Simulation summary

Calculations on AgAu5Cu (No. 44) with AM05 (remark: doubtful: it includes the strain energy of another functional's geometry) yield a heat of formation of 0.0 eV atom⁻¹.
Calculations on Y2In2Ge2N (No. 139) with DFT (PBEsol) yield a heat of formation of -0.4 eV atom⁻¹.